First-principles data

Calculations on a shorted TiN/PbZr₀.₅Ti₀.₅O₃/TiN ferroelectric capacitor (tetragonal P4mm film, all layers (001)-oriented) (17 cation planes thick, ending in (Zr,Ti)O2, ordered alloy, rock-salt TiN strained to fit the film, abrupt single-domain model, at the interface that the polarization points away from) with r2SCAN+rVV10 (remark: not checked against measurements; the electrode is strained by up to 5.5%) yield an areal density of Ti(film)–N(electrode) contacts of 3.1 per nm², a shortest Ti(film)–N(electrode) distance of 2.40 Å, an average Ti(film)–N(electrode) bond length of 2.40 Å, a contact density N/A for Ti(film)–Ti(electrode) pairs of 12.6 per nm², a shortest Ti(film)–Ti(electrode) distance of 3.12 Å and an avg. film-to-electrode Ti–Ti contact length of 3.12 Å.